Calculated properties

CH2CHCH adsorbed on Al/Cu-terminated η2-CuAl(001) (axes b < c < a) was studied in optB88-vdW//rev-vdW-DF2 (remark: the same calculation in rev-vdW-DF2 missed its lab check), where its formation energy (against CH4(g) and H2(g)) equals 2.49 eV. atomic H on Si-terminated IrSi(011) (b < a < c setting) with 10.2 P per nm² preadsorbed (slab area 1.57 × 10⁻¹⁴ cm² per cell) was studied in r2SCAN+rVV10//rev-vdW-DF2 (remark: the same calculation in rev-vdW-DF2 missed its lab check on clean surfaces; the surface itself rearranges), where its formation energy (against H2(g)) equals -0.19 eV and its change in adsorption energy from the clean surface (positive if weaker) equals 0.34 eV. a single F-for-O substitution in an amorphous InGaZnO4 model obtained by cooling at 270 K ps⁻¹ (in place of an O atom that was bonded to Zn at 1.87 and 1.98 Å and In at 2.08 and 2.22 Å, Fermi level at the bottom of the conduction band, with 1/2 F2 and 1/2 O2 as references) was studied in HISS (remark: a learned potential made the glass; not checked against measurements; one site in one model), where its formation energy (charge +1) equals -0.79 eV. interstitial O in the SiO2/Si(110) interface region (3.2 Å into the amorphous SiO2 from interface 1, bonded to 2 Si at charge 0, bonded to 1 H + 1 Si at charge -2, Fermi level at the VBM of Si, against O2 molecules) was studied in HISS (remark: one site in one model; not checked against measurements), where its formation energy (charge 0) equals -2.32 eV. a substitutional fluorine impurity (F_O) in an amorphous oxide of Ga and Zn in the atomic ratio 1:1 (O site with bonds to Ga (1.85, 1.89 Å) and Zn (1.97 Å) before defect formation, εF at the CBM, μ = ½E(F2) and ½E(O2)) was studied in r²SCAN (remark: a learned potential made the glass; not checked against measurements; one site in one model; includes a lasting rearrangement of the glass), where its formation energy (charge -1) equals 0.33 eV. SiCl2N(CH3)2 adsorbed on the ScSi (010) face terminated by scandium and silicon (c axis shortest, b axis longest) was studied in optB88-vdW//rev-vdW-DF2 (remark: the same calculation in rev-vdW-DF2 missed its lab check; some starts fell apart, so it may be short-lived), where its formation energy (against CH4(g), NH3(g), SiH4(g), HCl(g) and H2(g)) equals -2.75 eV. one F atom replacing one O atom in amorphous In-Ga-Zn oxide (In:Ga:Zn atomic ratio 2:1:1) (O site with bonds to Ga (1.86, 1.90 Å) and In (2.05 Å) before defect formation, εF at the CBM, μ = ½E(F2) and ½E(O2)) was studied in HSE (remark: a learned potential made the glass; not checked against measurements; one site in one model; includes a lasting rearrangement of the glass), where its formation energy (charge +1) equals -1.11 eV. substitutional Cu on an Ga site near the amorphous Al2O3/amorphous InGaZnO4 interface (0.5 Å into the amorphous InGaZnO4 from interface 2, at a site bonded to 5 O, Fermi level at the VBM of amorphous InGaZnO4, against fcc Cu and α-Ga) was studied in r²SCAN (remark: one site in one model; not checked against measurements), where its formation energy (charge 0) equals 3.49 eV, its formation energy (charge -1) equals 4.52 eV and its formation energy (charge -2) equals 6.74 eV. Within optB88-vdW//rev-vdW-DF2, atomic Nb adsorbed on Si-terminated NbSi2(10-12) precovered with 9.8 Si per nm² (1.53 nm² cell) (remark: the same calculation in rev-vdW-DF2 missed its lab check on clean surfaces; the surface itself rearranges) is found to have a formation energy (against Nb(s)) of -0.73 eV and a change in adsorption energy from the clean surface (positive if weaker) of -1.07 eV. Within HISS, interstitial fluorine in amorphous indium gallium zinc oxide (In:Ga:Zn = 5:1:6) (site where it relaxes to a fluoride ion in charge state -1, F coordinated to two Zn atoms at 1.95 and 1.97 Å, EF at the CBM, relative to ½F2) (remark: a learned potential made the glass; not checked against measurements; one site in one model; includes a lasting rearrangement of the glass) is found to have a formation energy (charge -1) of -3.29 eV. AlCp adsorbed on Al-terminated NiAl(100) was studied in rev-vdW-DF2 (remark: this method missed its lab check; an adsorbate's ring lies on the surface, and has nearly left its metal), where its formation energy (against AlCp(g)) equals -2.57 eV and its formation energy (against Al(s), CH4(g) and H2(g)) equals 4.15 eV. atomic H adsorbed on Ru(10-15) precovered with 2.4 acac per nm² (1.69 nm² cell, acac: acetylacetonate) was studied in r2SCAN+rVV10//rev-vdW-DF2 (remark: the same calculation in rev-vdW-DF2 missed its lab check on clean surfaces), where its formation energy (against H2(g)) equals -0.62 eV. interstitial H near the interface of amorphous HfO2 on amorphous In3GaZn2O8 (5.6 Å into the amorphous HfO2 from interface 2, bonded to 1 Hf + 1 O at charge +1, bonded to 2 Hf at charge -1, Fermi level at the VBM of amorphous In3GaZn2O8, against H2 molecules) was studied in r²SCAN (remark: one site in one model; its depth differs with its charge; not checked against measurements), where its formation energy (charge -1) equals 3.00 eV. CH3CH(CH2)CH3 adsorbed on Al-terminated Ni2Al3(10-11) was studied in r2SCAN+rVV10//rev-vdW-DF2 (remark: the same calculation in rev-vdW-DF2 missed its lab check), where its formation energy (against CH4(g) and H2(g)) equals 1.81 eV. atomic H adsorbed on Al-terminated RuAl(100) precovered with 1.9 PF3 per nm² (1.07 nm² cell) was studied in RPBE//rev-vdW-DF2 (remark: the same calculation in rev-vdW-DF2 missed its lab check on clean surfaces), where its formation energy (against H2(g)) equals -0.14 eV and its change in adsorption energy from the clean surface (positive if weaker) equals 0.02 eV. CH2C(CH2)N adsorbed on Hf/N-terminated HfN(100) was studied in optB88-vdW//rev-vdW-DF2 (remark: the same calculation in rev-vdW-DF2 missed its lab check), where its formation energy (against CH4(g), NH3(g) and H2(g)) equals 1.78 eV. interstitial oxygen near the interface of SiO2 with Si0.5Ge0.5(001) pseudomorphically strained to Si (0.9 Å into the Si0.5Ge0.5 from interface 2, bonded to 1 Ge + 1 Si at charge 0, bonded to 2 Si at charge -2, Fermi level at the VBM of Si0.5Ge0.5, against O2 molecules) was studied in HISS (remark: one site in one model; not checked against measurements), where its formation energy (charge 0) equals -3.38 eV. Within RPBE//rev-vdW-DF2, O(ads) on Mo(321) predosed with Br to 6.3 atoms per nm² (slab area 1.11 × 10⁻¹⁴ cm² per cell) (remark: the same calculation in rev-vdW-DF2 missed its lab check on clean surfaces) is found to have a formation energy (against H2O(g) and H2(g)) of -0.96 eV and a change in adsorption energy from the clean surface (positive if weaker) of 0.46 eV. [CH3][N]1[Si]2[N]([CH3])[C]12[CH3] adsorbed on Ni(111) was studied in rev-vdW-DF2 (remark: this method missed its lab check), where its formation energy (against CH4(g), NH3(g), SiH4(g) and H2(g)) equals 1.99 eV. Within HISS, oxygen vacancy near the HfO2/GaAs(110) interface (2.0 Å into the amorphous HfO2 from interface 1, the upper (110) face of GaAs against HfO2, at a site bonded to 3 Hf, Fermi level at the VBM of GaAs, against O2 molecules) (remark: one site in one model; not checked against measurements) is found to have a formation energy (charge +1) of 6.03 eV, a formation energy (charge 0) of 6.70 eV, a formation energy (charge -1) of 8.43 eV and a formation energy (charge -2) of 9.52 eV. Within HSE06+D3(BJ), interstitial oxygen near the interface between amorphous HfO2 and monolayer WSe2 (6.8 Å into the amorphous HfO2 from interface 2, bonded to 3 Hf at charge 0, bonded to 3 Hf at charge -2, Fermi level at the VBM of monolayer WSe2, against O2 molecules) (remark: one site in one model; the defect moves or rebonds away from this site; not checked against measurements) is found to have a formation energy (charge 0) of 0.71 eV. a vacancy on the Si site near the SiO2-on-4H-SiC(1-100) interface (5.5 Å into the 4H-SiC from interface 1, at a site bonded to 4 C, Fermi level at the VBM of 4H-SiC, against Si) was studied in HSE (remark: one site in one model; not checked against measurements), where its formation energy (charge -1) equals 9.51 eV, its formation energy (charge -2) equals 12.01 eV, its formation energy (charge -3) equals 14.93 eV and its formation energy (charge -4) equals 18.31 eV. Within r2SCAN+rVV10, interstitial H near the interface of amorphous Al2O3 on monolayer WSe2 (4.8 Å into the amorphous Al2O3 from interface 1, bonded to 1 O at charge +1, bonded to 2 Al at charge -1, Fermi level at the VBM of monolayer WSe2, against H2 molecules) (remark: one site in one model; includes a wider rearrangement of the stack; its depth differs with its charge; not checked against measurements) is found to have a formation energy (charge -1) of 2.11 eV. Within optB88-vdW//rev-vdW-DF2, the SiHF2 adsorbate on the Si/Ti-terminated Ti5Si3(0001) facet (remark: the same calculation in rev-vdW-DF2 missed its lab check; the program warned about an electronic state) is found to have a formation energy (against HF(g), SiH4(g) and H2(g)) of -4.38 eV. a single O vacancy near where noncrystalline Al2O3 meets the (001) face of SnO (within amorphous Al2O3 at 4.9 Å from interface 2, bonded neighbors of site: 3 Al, EF − EV(SnO) = 0, vs. molecular O2) was studied in HSE06+D3(BJ) (remark: one site in one model; a lower structure may be missing; not checked against measurements), where its formation energy (charge +2) equals 6.05 eV. Within HISS, an N vacancy near the interface of SiO2 on Si3N4 (model 2) (6.3 Å into the amorphous Si3N4 from interface 2, at a site bonded to 3 Si, Fermi level at the VBM of amorphous Si3N4, against N2 molecules) (remark: one site in one model; its rebonding leaves an atom further out short of a bond; not checked against measurements) is found to have a formation energy (charge +3) of -1.20 eV. interstitial H in the GeO2/Ge(001) interface region (0.3 Å into the amorphous GeO2 from interface 2, bonded to 1 O at charge +1, bonded to 1 O at charge -1, Fermi level at the VBM of Ge, against H2 molecules) was studied in HISS (remark: one site in one model; the H stays a proton, with its electrons on the stack's own atoms; not checked against measurements), where its formation energy (charge 0) equals 0.91 eV. Within HSE06 (relaxed in HSE06), O vacancy in amorphous In–Sn–O with a cation ratio In:Sn of 9:1 (averaged over sites, Fermi level at EC, chemical potential from ½O2) (remark: a learned potential made the glass; not checked against measurements; some of its traps are shallow in r2SCAN, and may ionise in a larger cell; at some sites another trap is over 1 eV lower) is found to have a formation energy (charge 0) of 3.58 eV. interstitial H near the interface of SiO2 on Si0.75Ge0.25(110) strained to Si (0.2 Å into the Si0.75Ge0.25 from interface 1, bonded to 1 Si at charge +1, bonded to 1 Si at charge -1, Fermi level at the VBM of Si0.75Ge0.25, against H2 molecules) was studied in HISS (remark: one site in one model; its rebonding leaves an atom further out short of a bond; its depth differs with its charge; not checked against measurements), where its formation energy (charge -1) equals 2.05 eV. Within DD-PBE0, a substitutional nitrogen impurity (N_O) in an amorphous oxide of In and Zn in the atomic ratio 1:2 (O position, pre-defect bond distances (Å): 2.00 (Zn), 2.08 (In), 2.09 (Zn), 2.09 (In), EC − EF = 0, ref. ½N2 and ½O2) (remark: a learned potential made the glass; not checked against measurements, and a related check on crystals missed; one site in one model; may include the glass's own relaxation; a lower form of another sort isn't counted) is found to have a formation energy (charge -1) of 3.76 eV. Within r²SCAN, W_Si near the Si4O5N2/Si(001) interface (1.4 Å into the amorphous Si4O5N2 from interface 2, at a site bonded to 1 N + 3 O, Fermi level at the VBM of Si, against bcc W and Si) (remark: one site in one model; includes a wider rearrangement of the stack; its rebonding leaves an atom further out short of a bond; not checked against measurements) is found to have a formation energy (charge -1) of 5.51 eV and a formation energy (charge -2) of 6.67 eV. Within r²SCAN, V_O near an interface of HfO2/SiO2/Si(110) (0.3 Å into the amorphous SiO2 from interface 2, the first interface of SiO2 with HfO2, at a site bonded to 1 Hf + 1 Si, Fermi level at the VBM of Si, against O2 molecules) (remark: one site in one model; includes a wider rearrangement of the stack; not checked against measurements) is found to have a formation energy (charge +1) of 5.50 eV.